{"formula": "Mn₄FeZnN₂", "sg": "P6̄m2", "xc": "r²SCAN", "average partial charge on manganese by Bader partitioning [e]": 0.86, "average partial charge on iron by Bader partitioning [e]": -0.15, "average partial charge on zinc by Bader partitioning [e]": -0.26, "average partial charge on nitrogen by Bader partitioning [e]": -1.51}
{"formula": "Sc8AsP3Se4", "sg": "R-3m", "xc": "r²SCAN", "average partial charge on scandium by Bader partitioning [e]": 1.66, "average partial charge on arsenic by Bader partitioning [e]": -1.80, "average partial charge on phosphorus by Bader partitioning [e]": -1.93, "average partial charge on selenium by Bader partitioning [e]": -1.42}
{"formula": "Pt₅In", "sg": "C2/m", "xc": "r²SCAN", "average partial charge on platinum by Bader partitioning [e]": -0.23, "average partial charge on indium by Bader partitioning [e]": 1.14}
{"formula": "BaSrPdGa", "sg": "R3m", "xc": "r2SCAN+rVV10", "average partial charge on barium by Bader partitioning [e]": 0.91, "average partial charge on strontium by Bader partitioning [e]": 0.95, "average partial charge on palladium by Bader partitioning [e]": -1.28, "average partial charge on gallium by Bader partitioning [e]": -0.58}
{"formula": "FeSn₄", "sg": "I4/mmm", "xc": "r²SCAN", "average partial charge on iron by Bader partitioning [e]": -0.05, "average partial charge on tin by Bader partitioning [e]": 0.01}
{"formula": "ZrTiSnO₆", "sg": "P4₂nm", "xc": "r²SCAN", "average partial charge on zirconium by Bader partitioning [e]": 2.72, "average partial charge on titanium by Bader partitioning [e]": 2.40, "average partial charge on tin by Bader partitioning [e]": 2.61, "average partial charge on oxygen by Bader partitioning [e]": -1.29}
{"formula": "HfTaCu", "sg": "P4/nmm", "xc": "r²SCAN", "average partial charge on hafnium by Bader partitioning [e]": 1.12, "average partial charge on tantalum by Bader partitioning [e]": -0.38, "average partial charge on copper by Bader partitioning [e]": -0.74}
{"formula": "Y2IrAu", "sg": "Fm-3m", "xc": "r²SCAN", "average partial charge on yttrium by Bader partitioning [e]": 1.71, "average partial charge on iridium by Bader partitioning [e]": -1.97, "average partial charge on gold by Bader partitioning [e]": -1.45}
{"formula": "ErPtSn", "sg": "P-62m", "xc": "r²SCAN", "average partial charge on erbium by Bader partitioning [e]": 1.68, "average partial charge on platinum by Bader partitioning [e]": -1.76, "average partial charge on tin by Bader partitioning [e]": 0.08}
{"formula": "Mg₂AlGe", "sg": "P2₁/m", "xc": "r²SCAN", "average partial charge on magnesium by Bader partitioning [e]": 1.53, "average partial charge on aluminum by Bader partitioning [e]": -0.36, "average partial charge on germanium by Bader partitioning [e]": -2.70}
{"formula": "Sc₂Rh₅ZnGe₂", "sg": "P4/mbm", "xc": "r²SCAN", "average partial charge on scandium by Bader partitioning [e]": 1.67, "average partial charge on rhodium by Bader partitioning [e]": -0.76, "average partial charge on zinc by Bader partitioning [e]": 0.29, "average partial charge on germanium by Bader partitioning [e]": 0.09}
{"formula": "CsCl-type TiCu", "xc": "r²SCAN", "average partial charge on titanium by Bader partitioning [e]": 1.23, "average partial charge on copper by Bader partitioning [e]": -1.23}
{"formula": "Pd5AuP2", "sg": "Immm", "xc": "r²SCAN", "average partial charge on palladium by Bader partitioning [e]": 0.02, "average partial charge on gold by Bader partitioning [e]": -0.26, "average partial charge on phosphorus by Bader partitioning [e]": 0.08}
{"formula": "Sr₃PtGa₁₀O₂₀", "sg": "C2/m", "xc": "r²SCAN", "average partial charge on strontium by Bader partitioning [e]": 1.68, "average partial charge on platinum by Bader partitioning [e]": 1.61, "average partial charge on gallium by Bader partitioning [e]": 1.95, "average partial charge on oxygen by Bader partitioning [e]": -1.31}
{"formula": "K₄CaSi₃O₉", "sg": "Ama2", "xc": "r²SCAN", "average partial charge on potassium by Bader partitioning [e]": 0.85, "average partial charge on calcium by Bader partitioning [e]": 1.64, "average partial charge on silicon by Bader partitioning [e]": 3.30, "average partial charge on oxygen by Bader partitioning [e]": -1.66}
{"formula": "LaCu2In", "sg": "Fm-3m", "xc": "r²SCAN", "average partial charge on lanthanum by Bader partitioning [e]": 1.31, "average partial charge on copper by Bader partitioning [e]": -0.55, "average partial charge on indium by Bader partitioning [e]": -0.22}
{"formula": "Tb₄N₂Te₃", "sg": "Pnna", "xc": "r2SCAN+rVV10", "average partial charge on terbium by Bader partitioning [e]": 1.86, "average partial charge on nitrogen by Bader partitioning [e]": -1.78, "average partial charge on tellurium by Bader partitioning [e]": -1.29}
{"formula": "Zr₂MoAl₃", "sg": "R3̄m", "xc": "r²SCAN", "average partial charge on zirconium by Bader partitioning [e]": 1.21, "average partial charge on molybdenum by Bader partitioning [e]": -2.32, "average partial charge on aluminum by Bader partitioning [e]": -0.03}
{"formula": "MnPd₇", "sg": "Fm3̄m", "xc": "r²SCAN", "average partial charge on manganese by Bader partitioning [e]": 0.99, "average partial charge on palladium by Bader partitioning [e]": -0.14}
{"formula": "La₂Ni₁₆Cu", "sg": "R3m", "xc": "r²SCAN", "average partial charge on lanthanum by Bader partitioning [e]": 1.49, "average partial charge on nickel by Bader partitioning [e]": -0.19, "average partial charge on copper by Bader partitioning [e]": 0.04}
{"formula": "AgZn6Al", "sg": "P4/mmm", "xc": "r²SCAN", "average partial charge on silver by Bader partitioning [e]": -0.35, "average partial charge on zinc by Bader partitioning [e]": -0.07, "average partial charge on aluminum by Bader partitioning [e]": 0.79}
{"formula": "Zr₂Pd₄Al₃", "sg": "C2/m", "xc": "r²SCAN", "average partial charge on zirconium by Bader partitioning [e]": 1.65, "average partial charge on palladium by Bader partitioning [e]": -1.71, "average partial charge on aluminum by Bader partitioning [e]": 1.18}
{"formula": "Cu₇Si", "sg": "Fm3̄m", "xc": "r²SCAN", "average partial charge on copper by Bader partitioning [e]": -0.01, "average partial charge on silicon by Bader partitioning [e]": 0.05}
{"formula": "Pd2CuAl", "sg": "I4/mmm", "xc": "r²SCAN", "average partial charge on palladium by Bader partitioning [e]": -0.98, "average partial charge on copper by Bader partitioning [e]": 0.12, "average partial charge on aluminum by Bader partitioning [e]": 1.85}